crystal; space group; theory; remark; mixing energy relative to NbW2CrN2 and ZrW2CrN2 in the P4mm structure [meV atom⁻¹]
ZrNbW4Cr2N4; No. 107; OFR2; doubtful: it includes the strain energy of another functional's geometry; 0.063